Calculated properties

HSE06@PBE run on rhombohedral LaOF [R-3m] finished: theoretical E_g^dir = 6.490 eV
DFT (PBE) run on Hf2PtNiSn2 [R3m], +1.5% biaxial strain parallel to (0001), zero out-of-plane strain finished: theoretical E_g^dir = 1.147 eV
DFT (PBEsol) run on GaN, +4.5% shear, axes [1-100] and [0001] finished: theoretical E_g^dir = 1.778 eV; vs lab value: unstrained GaN (hexagonal, P63mc): band gap = 3.4 eV
r2SCAN meta-GGA run on cubic CsGeBr3 [Pm-3m] finished: theoretical E_g^dir = 0.687 eV